DFT (r2SCAN) gives diffusion of tantalum along the Σ5 (310)[001] symmetrical tilt grain boundary in body-centered cubic molybdenum (remark: this method missed its lab check; may depend on the cell's width) a diffusion barrier of the Ta interstitial or interstitialcy along [001] of 1.17 eV and a diffusion barrier of the Ta interstitial or interstitialcy along [1-30] of 2.07 eV.